First-principles data

[r²SCAN+rVV10] antifluorite potassium hexachlororhenate(IV): largest site-resolved magnetic moment = 1.81 Bohr magnetons, magnetic polarization J = 0.00 T, magnetic energy difference ΔE = E_other − E_FM (lowest-energy other order) = -18 meV per magnetic atom [expt.: ordered moment 2.7 μB (for Re, neutron diffraction)]